Simulation summary

Formula  Symmetry  Functional  Remark  Heat of formation [eV atom⁻¹]
Na2LiSc6Nb3N12  Fmm2  DFT (PBEsol)  -  -1.5
ordered Pb3Sn2S3Te1.5Se0.5  Cm  DFT (PBEsol)  -  -0.4
Ca5Ag  C2/m  r2SCAN meta-GGA  -  -0.1
FeCo3  R-3m  r2SCAN meta-GGA  -  0.0
Sr2CaTaO6  C2/m  r2SCAN meta-GGA  -  -3.1
W5RuPt4  P4/mmm  vdW-DF3-opt1  doubtful: it includes the strain energy of another functional's geometry  -0.2
Sn2PbGe2STe4  P1  PET-MAD-S 1.6 (machine-learned potential)  -  -0.2
Nb4SbSe8  F-43m  optB88-vdW  doubtful: it includes the strain energy of another functional's geometry  -0.7
As4Se3O4  Amm2  r2SCAN meta-GGA  doubtful  -0.4
Ni6In2N  Fm-3m  HSE06 hybrid DFT  doubtful: it includes the strain energy of another functional's geometry  -0.1
weissbergite (TlSbS2)  P-1  r2SCAN+SOC  doubtful: it includes the strain energy of another functional's geometry  -0.4
Sr2CN2F2  P-3m1  r2SCAN+D4  -  -2.4